Simulation summary

Cu$_3$Ag$_7$ (C2/m, #12), at a pressure of 8 GPa by r2SCAN meta-GGA => maximum first-shell bond length around silver 2.946 angstrom, ΔV/V$_0$ -5.770 %
monoclinic silver carbonate, +2% [001] uniaxial strain by HSE06 hybrid DFT => maximum first-shell bond length around silver 2.468 angstrom
Y8CoAg2 (C2/m), -0.75% uniaxial strain along [001] by r2SCAN meta-GGA => maximum first-shell bond length around silver 3.409 angstrom, mean lateral strain ε$_{lat}$ 0.274 %
silver aluminium sulfide (Pna2$_1$, #33), +3% [001] uniaxial strain by HSE06 hybrid DFT => maximum first-shell bond length around silver 2.615 angstrom, mean lateral strain ε$_{lat}$ -0.931 %
Ag$_2$Cu$_3$Ru$_4$ (Imm2, #44), at a pressure of 8 GPa by r2SCAN meta-GGA => maximum first-shell bond length around silver 2.798 angstrom, ΔV/V$_0$ -3.537 %
Cu$_5$AgNi$_2$ (Pmm2, #25), -1% [100] uniaxial strain by r2SCAN meta-GGA => maximum first-shell bond length around silver 2.781 angstrom, mean lateral strain ε$_{lat}$ 0.372 %
RhAg3Cu4 (P2/m), +1.6% biaxial strain in the (001) plane by r2SCAN meta-GGA => maximum first-shell bond length around silver 2.814 angstrom, ε$_{zz}$ (z normal to the (001) plane) -1.350 %
Ag$_4$C$_4$N$_4$Te$_3$S (Pm, #6), +1.5% biaxial strain parallel to (001) by DFT (PBEsol) => maximum first-shell bond length around silver 2.177 angstrom, ε$_{zz}$ (z normal to the (001) plane) 0.048 %
SnFeAgSe$_4$ (Imma, #74), +1% biaxial strain parallel to (001) by DFT (PBEsol) => maximum first-shell bond length around silver 2.604 angstrom, ε$_{zz}$ (z normal to the (001) plane) -1.231 %
Sn$_2$Al$_2$AgLiSe$_8$ (Imm2, #44) by r2SCAN meta-GGA => maximum first-shell bond length around silver 2.613 angstrom
Sn$_2$AgAu$_8$ (C2/m, #12), -1% [100] uniaxial strain by DFT (PBEsol) => maximum first-shell bond length around silver 2.930 angstrom, mean lateral strain ε$_{lat}$ 0.398 %
MnAg$_2$MgO$_4$ (P2/m, #10), -0.75% biaxial strain parallel to (001) by HSE06 hybrid DFT => maximum first-shell bond length around silver 2.090 angstrom, ε$_{zz}$ (z normal to the (001) plane) 0.268 %